{"formula": "rhombohedral CaZnSbH(11-20)", "sg": "R-3m", "case": "6.5 Å film", "xc": "MACE-MPA-0 (machine-learned potential)", "surface energy [J/m²]": 0.50}